Computed values

crystal, space group, method, result
LaPdGa2Al intermetallic, No. 119, DFT-r2SCAN, plasma energy ħω_p 4.58 eV; RMS Fermi velocity 6.14 ×10⁵ m/s; ρλ 15.3 ×10⁻¹⁶ Ω m²; minimum unscreened plasma frequency 4.46 eV; ħω_p (max) 4.82 eV; resistivity × MFP along the best axis 13.1 ×10⁻¹⁶ Ω m²
BaPd4P2, Cmmm, DFT-r2SCAN, plasma energy ħω_p 3.84 eV; RMS Fermi velocity 4.17 ×10⁵ m/s; ρλ 14.9 ×10⁻¹⁶ Ω m²; minimum unscreened plasma frequency 3.41 eV; ħω_p (max) 4.38 eV; resistivity × MFP along the best axis 11.0 ×10⁻¹⁶ Ω m²
thallium tin telluride (Tl2SnTe5), No. 140, r2SCAN+rVV10, plasma energy ħω_p 0.28 eV; RMS Fermi velocity 2.57 ×10⁵ m/s; minimum unscreened plasma frequency 0.25 eV; ħω_p (max) 0.33 eV
ZnGaSn2 intermetallic, No. 160, DFT-r2SCAN, plasma energy ħω_p 6.87 eV; RMS Fermi velocity 12.2 ×10⁵ m/s; ρλ 13.2 ×10⁻¹⁶ Ω m²; minimum unscreened plasma frequency 6.54 eV; ħω_p (max) 7.47 eV; resistivity × MFP along the best axis 10.7 ×10⁻¹⁶ Ω m²
Pd2PtAl intermetallic, No. 140, DFT-r2SCAN, plasma energy ħω_p 4.86 eV; RMS Fermi velocity 4.79 ×10⁵ m/s; ρλ 10.9 ×10⁻¹⁶ Ω m²; minimum unscreened plasma frequency 4.80 eV; ħω_p (max) 4.89 eV; resistivity × MFP along the best axis 10.8 ×10⁻¹⁶ Ω m²
CaMgAuGa intermetallic, No. 12, DFT-r2SCAN, plasma energy ħω_p 4.04 eV; RMS Fermi velocity 5.88 ×10⁵ m/s; ρλ 19.1 ×10⁻¹⁶ Ω m²; minimum unscreened plasma frequency 3.75 eV; ħω_p (max) 4.37 eV; resistivity × MFP along the best axis 17.4 ×10⁻¹⁶ Ω m²
barium platinum ruthenium oxide (Ba2Pt3RuO12), No. 166, DFT-r2SCAN, plasma energy ħω_p 1.44 eV; RMS Fermi velocity 1.77 ×10⁵ m/s; ρλ 44.8 ×10⁻¹⁶ Ω m²; minimum unscreened plasma frequency 1.39 eV; ħω_p (max) 1.52 eV; resistivity × MFP along the best axis 44.0 ×10⁻¹⁶ Ω m²
YAg4Al8 intermetallic, No. 139, DFT-r2SCAN, plasma energy ħω_p 4.50 eV; RMS Fermi velocity 7.17 ×10⁵ m/s; ρλ 18.5 ×10⁻¹⁶ Ω m²; minimum unscreened plasma frequency 4.38 eV; ħω_p (max) 4.74 eV; resistivity × MFP along the best axis 17.0 ×10⁻¹⁶ Ω m²